rev-vdW-DF2 predicts that Ca2InSbTe4 (space group Cmmm) has a magnetic moment of 0.00 μB per atom.
r2SCAN predicts that Cu3Al (space group I4/mmm) has a share of sunlight that a flat surface absorbs of 22 %, a plasmonic quality −ε1/ε2 at 800 nm of 4.63, a reflectance at 800 nm of 93 %, a transmittance of daylight through a film 10 nm thick of 54 % and a contrast of the reflectance between polarisations at 800 nm of 4 points.